DFT results

| Crystal | Space group | Case | Method | Remark | Result |
|---|---|---|---|---|---|
| MgZn3Se4 | P-43m | - | DFT (r2SCAN) | - | harmonic average of the effective mass of holes over crystal directions 0.340 m_e |
| SnCaAgNaS4 | No. 82 | - | hybrid DFT (HSE06) | doubtful: it includes the strain energy of another functional's geometry | heat of formation -1.00 eV/atom |
| Rb4H2O2BrCl | Pm | - | LC-ωPBE | - | calculated bandgap energy 10.50 eV |
| GaCuBaGe2 | No. 119 | constrained to the BaAgGaGe2 lattice | DFT (r2SCAN) | - | average nearest-neighbor distance 2.840 Å; average nearest-neighbor distance at the 4-coordinate Cu site 2.668 Å |
| Sn3HfS8 | No. 164 | - | rVV10 | - | frequency of the highest optical mode at Γ in the computed cell 318.1 1/cm; formation energy referenced to the P-3m1 phases of HfS2 and SnS2 46.74 meV/atom |
| V3AlC2 | P63/mmc | - | MS0 | - | calculated bandgap energy 0.00 eV |
| Li6NO5I | No. 216 | - | DD-r2SCANH | - | calculated direct band gap 7.537 eV |
| Sn2Rh | No. 140 | +1% biaxial strain parallel to (110) | hybrid DFT (HSE06) | without LO-TO splitting | highest phonon wavenumber at q = 0 (without LO–TO splitting) 226 1/cm |
| Al4Au3Pt3Ca2 | No. 65 | - | DFT (PBEsol) | - | bulk modulus 124 GPa |
| AgCuIn2SeSTe2 | P1 | - | MACE-MPA-0 (machine-learned potential) | - | transverse elastic wave velocity in the polycrystal 1.630 km/s; Θ_D (elastic) 177.4 K |
| NaHS | P21/m | - | DFT (r2SCAN) | - | V/N 17.0 Å³/atom |
| ZrHfS2Se2 | No. 8 | +3% uniaxial strain parallel to [010] | rev-vdW-DF2 | - | calculated bandgap energy 0.52 eV |
| Pb3Pt5 | No. 65 | - | DFT-LDA | - | average DOS within approximately ±0.2 eV of the Fermi level 0.562 states/eV per atom |
| AgLuSSe | No. 166 | +1.5% biaxial strain parallel to (11-20) | DFT (r2SCAN) | without LO-TO splitting | highest phonon wavenumber at q = 0 (without LO–TO splitting) 302 1/cm |
| In6GaNAs6 | R3m | - | hybrid DFT (HSE06) | - | average DOS within approximately ±0.4 eV of the Fermi level 0.062 states/eV per atom |
| B4PAsSb2 | No. 121 | - | DFT (r2SCAN) | - | conduction-band effective mass 0.31 m_e |